An Au atom occupying an Al lattice site in α-Al2O3 in No. 167 (charge +1, spin 1/2, about C1 symmetry, nucleus: O with 3 Al at 1.87 to 2.02 Å and 1 Au at 1.98 Å, 1.98 Å from the atom with the most spin) was studied in r2SCAN on HSE06 geometries, where its ¹⁷O quadrupole coupling constant equals -7.59 MHz and its spin-up minus spin-down electron count in the atom's Voronoi cell equals 0.027 electrons.
Within DD-PBE0 on HSE06 geometries, the W–vacancy complex (W_Hf–V_O) in monoclinic HfO2 (charge +1, spin 1/2, on the O site with 4 Hf at a mean 2.20 Å, about C1 symmetry, nucleus: O with 1 W at 1.94 Å and 2 Hf at 2.13 to 2.16 Å, 1.94 Å from the atom with the most spin) (remark: the sign means little, as η is near 1) is found to have a ¹⁷O quadrupole coupling constant of 2.44 MHz.